First-principles data

According to r2SCAN, Ca8 Ir1 Sn2 (C2/m) has a nearest-neighbour Ca–Ir distance of 2.89 angstrom and a nearest-neighbour Ca–Sn distance of 3.22 angstrom.
According to r2SCAN+U, I6 In1 Tl2 U1 (R3) has a nearest-neighbour U–I distance of 3.15 angstrom, a nearest-neighbour In–I distance of 3.42 angstrom and a nearest-neighbour Tl–I distance of 3.51 angstrom.
According to r2SCAN, As4 Fe1 La2 Ni3 (P4̄m2) has a principal component of the electric field gradient at the lanthanum site of -0.64 ×10²¹ V/m², an asymmetry parameter of the electric field gradient at La of 0.54, an absolute value of the nuclear quadrupole coupling constant of lanthanum of 3.19 MHz, a La NQR frequency ν_NQR (highest line) of 0.663 MHz, a principal component of the electric field gradient at the iron site of 1.39 ×10²¹ V/m² and an asymmetry parameter of the electric field gradient at Fe of 0.00.
According to HSE06, Ca10(AsO4)6S (P-3) has a calculated smallest direct band-gap energy Eg,dir of 4.45 eV and a bandgap calculated with spin–orbit coupling (SOC) of 4.42 eV.
At the r2SCAN level, K1 Pu2 S6 (Immm) shows a heat of formation of -1.57 eV atom⁻¹.
According to r2SCAN+rVV10, Fr1 La1 Te3 Zn1 (Cmcm) has a ⟨q_Bader⟩(Fr) of 0.79 e, a ⟨q_Bader⟩(La) of 1.75 e, a ⟨q_Bader⟩(Zn) of 0.53 e and a ⟨q_Bader⟩(Te) of -1.02 e.
According to r2SCAN+rVV10, CsLi2TlBr6 (P1) has a calculated band-gap energy of 1.80 eV.
According to r2SCAN+U, Mo2 O7 Sr3 (Immm) has an average Bader volume of Sr of 16.6 Å³, an average Bader volume of Mo of 10.0 Å³ and an average Bader volume of O of 13.5 Å³.
At the r2SCAN+rVV10 level, Mn1 Se7 Y4 (Cm) shows an elastic constant C44 of 26.0 GPa, an elastic constant C55 of 23.8 GPa, an elastic constant C66 of 42.7 GPa, an elastic constant C15 of -1.8 GPa, an elastic constant C25 of 2.3 GPa and an elastic constant C35 of -2.6 GPa.
At the r2SCAN+rVV10 level, Rb2BrCl (R-3m) shows an energy separation ΔE to the next valence band of 0.00 eV.
At the r2SCAN+SOC level, Ac1 F6 K2 Rb1 (C2/m) shows a spin splitting ΔEVB of 0.00 meV, a linear spin-splitting coefficient for holes of 0.00 eV Å, a spin-orbit-induced spin splitting in the conduction band of 0.00 meV and a spin-splitting parameter α of the conduction band of 0.00 eV Å.
At the r2SCAN level, As1 P2 S3 Th6 (C2/m) shows a wavelength at the reflectance minimum of 450 nm and a reflectance at the dip of 14 %.